Calculated properties

Crystal  Case  Theory  Remark  log10 θ$_{eq}$ of the intact molecule at 250 °C, neglecting reactions
bare W(110)  HfCl4 adsorbed on a full inhibitor layer of ethanethiol (bound by EtSH → C2H5S* + ½ H2; 6.1 per nm²), 1.48 nm² cell, gas at 10 Pa  transition-state theory on rev-vdW-DF2//r2SCAN+rVV10  not checked against measurements; with estimated vibrations  -11.0
amorphous HfO$_{2}$ film surface with an areal OH density of 6.7/nm²  pyridine adsorbed, 1.19 nm² cell, gas at 10 Pa  transition-state theory on ωB97M-V//r2SCAN+rVV10  not checked against measurements; one patch of a glass that a learned potential made  -0.2
amorphous TiO$_{2}$ film surface with an areal OH density of 4.1/nm²  butanethiol adsorbed, 1.46 nm² cell, gas at 10 Pa  transition-state theory on r2SCAN+rVV10  not checked against measurements; one patch of a glass that a learned potential made  -3.6
hydroxylated (-111) surface of monoclinic ZrO$_{2}$, with 4.5 bridging OH groups per nm²  tricarbonyl(1,3-cyclohexadiene)ruthenium adsorbed, 1.33 nm² cell, gas at 10 Pa  transition-state theory on HSE06-D3(BJ)//r2SCAN+rVV10  not checked against measurements  -5.6